r2SCAN run on Sc9B (R-3m) (remark: the magnetic order is undecided) finished: magnetic moment = 0.53 μB/atom